Task: estimate the HSE06 result for CaTm2O4 (space group Pnma) (remark: 4f levels left out).
Answer: calculated minimum direct energy gap 5.44 eV and calculated E_g (with SOC) 5.43 eV

Task: estimate the r2SCAN, for the best-conducting or the mean polarisation result for Y6TaO12 (space group R-3).
Answer: lowest plasmon energy for the electric field along the most conductive direction or averaged over directions 1.03 eV

Q: What does r2SCAN+U give for LaCrSbO6 (space group Cc)?
A: The cell volume per atom is 13.3 A^3/atom.

Q: What does r²SCAN give for a (110)-oriented In5Se5Br surface (space group Pmn21)?
A: The surface energy σ is 0.35 J/m^2.

Q: What does r²SCAN give for a (331)-oriented B3 CaS surface (remark: may be polar)?
A: The surface energy σ is 0.81 J/m^2.

Q: What does r²SCAN give for DyNi4As2 (space group P42/mnm)?
A: The formation enthalpy is -0.66 eV atom⁻¹.

Q: What does r2SCAN+rVV10 give for AlAsO3 (space group R-3)?
A: The hole effective mass in the heaviest direction is 2.81 mₑ, the splitting between the top two valence bands at the VBM is 1.21 eV, the smallest separation ΔE_min to the next band for near-edge hole states is 1.11 eV and the magnitude of the exchange splitting of the valence band edge is 0.00 eV.

Q: What does r²SCAN give for ordered Ta0.25Nb0.75C (space group Cmmm)?
A: The intermediate-to-maximum principal plasma frequency ratio is 0.98, the solar absorptivity of a planar surface is 36 %, the luminous transmittance in daylight (10 nm film) is 43 %, the LSPR quality factor −ε′/ε″ (λ = 633 nm) is 0.42, the spectral reflectance at 633 nm is 53 % and the reflectance difference between polarizations at 633 nm is 1 points.